DFT results

According to GFN1-xTB (tight binding), 3C-SiC has a ΔE relative to P3m1 of -16.78 meV per atom.